Task: estimate the DFT (r2SCAN) result for Ge2Sb2S2Te3 (Cm) (at 6 GPa).
Answer: volume 25.3 Å³ per atom

Q: What does PET-OMAD-S (machine-learned potential) give for Mg2Al5 (I4/mmm) (+1.2% uniaxial strain parallel to [110])?
A: The volume is 17.7 Å³ per atom.

Q: What does PET-OMat-S (machine-learned potential) give for Ta2NbCN2 (Pm) (biaxial ε∥ = -1.5%, (100) plane)?
A: The volume is 11.6 Å³ per atom.

Q: What does DFT (LDA) give for LaBe (Pm-3m)?
A: The volume is 21.7 Å³ per atom.